Simulation summary

Q: What does DFT (r2SCAN) give for tetragonal CrIr5P (P4/mmm)?
A: The formation energy from the elements is -0.26 eV/atom.

Q: What does r2SCAN+rVV10 give for triclinic Au2SeBr3 (P-1)?
A: The formation energy from the elements is -0.14 eV/atom.

Task: estimate the r2SCAN+rVV10 result for Rb5Pb3Br12 (P-62m).
Answer: formation energy from the elements -1.47 eV/atom

Q: What does r2SCAN+rVV10 give for Ba2Ge2Bi (Cmmm)?
A: The formation energy from the elements is -0.79 eV/atom.

Q: What does DFT (r2SCAN) give for monoclinic Ca8Pd2Zn (Cm)?
A: The formation energy from the elements is -0.28 eV/atom.

Task: estimate the DFT (r2SCAN) result for Ti3Pd12Al (P4/mmm).
Answer: formation energy from the elements -0.67 eV/atom

Q: What does r2SCAN+rVV10 give for monoclinic ordered Sr0.5Ca0.5LaS2 (P2/m)?
A: The formation energy from the elements is -2.41 eV/atom.

Q: What does DFT (r2SCAN) give for LiCa2AtO6 (R-3)?
A: The formation energy from the elements is -1.81 eV/atom.